First-principles data

Crystal & System & Functional & Remark & Result \\
\hline
cubic Sc$_2$O$_3$ & nearest-neighbor Mg$_{Sc}$–Mg$_{Sc}$ pair, charge 0, on the Sc site with 6 O at 2.08 to 2.16 Å and the Sc site with 6 O at 2.12 Å, atom: Mg with 6 O at 2.04 to 2.10 Å, part of the defect & PBEsol ΔSCF on r2SCAN geometries & such values missed their lab check, which had only other elements; the frozen core may make Mg's shifts 10 to 20% too large & Mg 2p core-level binding energy shift relative to substitutional Mg on the Sc site in charge state -1 0.18 eV \\
α-quartz SiO$_2$ & nearest-neighbor Ga$_{Si}$–Mg$_{Si}$ pair, charge -1, atom: Mg with 4 O at 1.81 to 2.02 Å, part of the defect & r2SCAN ΔSCF & such values missed their lab check, which had only other elements; the frozen core may make Mg's shifts 10 to 20% too large & Mg 2p core-level binding energy shift relative to substitutional Mg on the Si site in charge state -2 2.92 eV; initial-state contribution to the Mg 2p core-level shift relative to substitutional Mg on the Si site in charge state -2 2.85 eV; final-state contribution to the Mg 2p core-level shift relative to Mg on the Si site in charge state -2 0.07 eV \\